ZrGeSiO6 (P2) | PBEsol | formation energy from the elements: -2.45 eV atom⁻¹
Ga3In4Ba (P4/mmm) | PBE | formation energy from the elements: -0.23 eV atom⁻¹
ZnCuO2 (P3m1) | SevenNet-l3i5 (machine-learned potential) | formation energy from the elements: -0.87 eV atom⁻¹
AlScBi2O6 (P4/mmm) | PBE | formation energy from the elements: -2.01 eV atom⁻¹
Ga7PSb6 (R3m) | PW91 (remark: doubtful: it includes the strain energy of another functional's geometry) | formation energy from the elements: -0.16 eV atom⁻¹
Mg3V2As3 (R32) | LDA (remark: doubtful: it includes the strain energy of another functional's geometry) | formation energy from the elements: -0.03 eV atom⁻¹
Pd2VTe4Se2 (P3m1) | PBE+D3(BJ) | formation energy from the elements: -0.28 eV atom⁻¹
AgMo (Cmmm) | PBEsol | formation energy from the elements: 0.47 eV atom⁻¹
MnAuKS2 (I-4m2) | PET-OMat-S (machine-learned potential) (remark: not the ground state) | formation energy from the elements: -0.57 eV atom⁻¹
SnCoCuAu (P3m1) | vdW-DF-C09 | formation energy from the elements: 0.27 eV atom⁻¹
MoNbN2 (P-6m2) | PW91 | formation energy from the elements: -0.85 eV atom⁻¹
Bi4S3Te3 (C2/m) | r²SCAN+D3(BJ) | formation energy from the elements: -0.32 eV atom⁻¹
RuNiAgAl2 (I4mm) | WC (remark: doubtful: it includes the strain energy of another functional's geometry) | formation energy from the elements: -0.21 eV atom⁻¹
ZrTiN2Cl2 (Pmm2) | LDA | formation energy from the elements: -2.16 eV atom⁻¹
ordered CdS0.6Se0.4 (R3m) | PET-MAD-S 1.6 (machine-learned potential) | formation energy from the elements: -0.80 eV atom⁻¹
ordered PbHf0.5Zr0.5O3 (P4/mmm) | PBE | formation energy from the elements: -2.45 eV atom⁻¹
Ge2Sb2SeTe4 (Cm) | r²SCAN (remark: doubtful: it includes the strain energy of another functional's geometry) | formation energy from the elements: -0.04 eV atom⁻¹
AlGa3In2P6 (Cm) | PET-OMAD-S (machine-learned potential) | formation energy from the elements: -0.14 eV atom⁻¹
Hf2CN (Imma) | PET-OMat-S (machine-learned potential) | formation energy from the elements: -1.47 eV atom⁻¹
orthorhombic dinickel germanide | PW91 (remark: doubtful: it includes the strain energy of another functional's geometry) | formation energy from the elements: -0.26 eV atom⁻¹; vs experimental value: formation enthalpy -0.383 eV/atom
TiNb2CN2 (P-3m1) | r²SCAN+rVV10 (remark: doubtful: it includes the strain energy of another functional's geometry) | formation energy from the elements: -1.34 eV atom⁻¹
Ga5AsSb4 (R3m) | PBEsol | formation energy from the elements: -0.14 eV atom⁻¹
marcasite FeTe2 (Pnnm) | rev-vdW-DF2 | formation energy from the elements: -0.22 eV atom⁻¹; vs experimental value: formation enthalpy -17.2 kcal/mol, or -0.249 eV/atom (298 K)
BiSbTe3 (Cm) | LDA (remark: doubtful: it includes the strain energy of another functional's geometry) | formation energy from the elements: -0.11 eV atom⁻¹
ordered Al0.75Ga0.25As (R3m) | PBE | formation energy from the elements: -0.45 eV atom⁻¹
CoPdPt2Si4 (Pm) | PBEsol | formation energy from the elements: -0.70 eV atom⁻¹
Ti2HfPb3O9 (Pmm2) | PBEsol | formation energy from the elements: -2.47 eV atom⁻¹
Ni8CoFe2Mn (Pmm2) | r²SCAN (remark: doubtful: it includes the strain energy of another functional's geometry) | formation energy from the elements: -0.15 eV atom⁻¹
W2VN3 (P-6m2) | LDA | formation energy from the elements: -0.92 eV atom⁻¹
Ti2SnPb3O9 (Cm) | SevenNet-l3i5+D3(BJ) (machine-learned potential) | formation energy from the elements: -2.06 eV atom⁻¹
Ca5OSe4 (I4/mmm) | SevenNet-l3i5 (machine-learned potential) | formation energy from the elements: -2.07 eV atom⁻¹
ordered W0.75Mo0.25SSe (P-6m2) | SevenNet-0 (machine-learned potential) (remark: doubtful: it includes the strain energy of another functional's geometry) | formation energy from the elements: -0.73 eV atom⁻¹